DFT results

compound, symmetry, system, functional, remark, result, experiment
SnVS3Se, "P3m1, No. 156", -, SCAN+rVV10, -, "near-Fermi-level density of states (DOS, window half-width ≈ 0.2 eV) 0.297 states/eV per atom; spin polarisation in the vicinity of the Fermi level 42.05 %; largest single-site spin moment (m_max) 1.339 μ_B", -
CSi5, "Imm2, No. 44", -, PET-OMAD-S (machine-learned potential), -, "polycrystalline shear modulus in the Voigt-Reuss-Hill approximation 67.67 GPa; isotropic Young's modulus in the Voigt–Reuss–Hill (VRH) scheme 169.5 GPa; Voigt-Reuss-Hill Poisson ratio ν_VRH 0.252; empirically estimated Vickers hardness 10.22 GPa; longitudinal wave speed c_L in a polycrystal 8.845 km s⁻¹; speed of sound (shear waves, polycrystal) 5.093 km s⁻¹", -
Cs3AuBr2, "I4/mmm, No. 139", same cell size and shape as Cs3AuI2, HSE, -, calculated smallest direct gap 3.431 eV, -
Sn5C4Ge, I-4, -, r²SCAN, -, effective mass of electrons 0.04 m_e, -
RbTlIn2Cl4, P2/m, +3.6% biaxial strain in the (010) plane, r²SCAN, without LO-TO splitting, highest-frequency Γ mode without LO–TO splitting 148 cm-1, -
Ta6NiPt3, "Amm2, No. 38", biaxially strained by -1.5% in the (100) plane, GGA-PBEsol, -, length of lattice vector a 4.708 Å; b 4.582 Å; c lattice constant 14.79 Å; density ρ 18.01 g/cm^3; average nearest-neighbour interatomic distance 2.673 Å; d_min(Pt–first shell) 2.629 Å, -
Cs3RbS2, P-4m2, at 0.5 GPa, GGA-PBEsol, -, atomic volume 40.6 Å3/atom, -
CuAgCdSnSSe3, P1, -, HSE, -, calculated VBM–CBM gap 0.77 eV, -
Mo3Au2, "I4/mmm, No. 139", same cell size and shape as Ta3Au2, r²SCAN+SOC, -, calculated VBM–CBM gap 0.00 eV, -
LiAgIn2Se3Te, "P1, No. 1", -, GGA-PBEsol, -, atomic volume 27.9 Å3/atom, -
YZrPd2, Amm2, -, PET-MAD-S 1.6 (machine-learned potential), -, lowest optical-branch frequency at the BZ center (negative for an imaginary mode) 94.57 cm-1, -
Zr6Sn2O, "Fm-3m, No. 225", same cell size and shape as Ti6Sn2O, r²SCAN, -, average nearest-neighbour interatomic distance 2.310 Å; mean first-shell distance at the Zr site 2.129 Å, -
chalcopyrite CuGaTe2, -, -, r²SCAN, -, ΔE_f -0.35 eV atom⁻¹, formation enthalpy -168.2 kJ/mol
TiMoGeC3, "P3m1, No. 156", biaxially strained by -1.6% in the (0001) plane, r²SCAN, -, lowest optical-branch frequency at the BZ center (negative for an imaginary mode) 62.30 cm-1, -
Hg4Be3Se2Te5, "R3m, No. 160", -, PET-OMat-S (machine-learned potential), -, lowest optical-branch frequency at the BZ center (negative for an imaginary mode) 16.92 cm-1, -
Ga3AlNAs3, "Pm, No. 6", biaxially strained by -0.5% in the (001) plane, r²SCAN, -, lowest optical-branch frequency at the BZ center (negative for an imaginary mode) 56.13 cm-1, -